Simulation summary

formula; symmetry; system; method; result
Cd5OS4; I-4m2; -; SevenNet-l3i5 (machine-learned potential); B0 59 GPa
HgCuAgGeSe4; I-4, tetragonal; biaxially strained by -1% in the (100) plane; N12; atomic volume 24.5 Å³/atom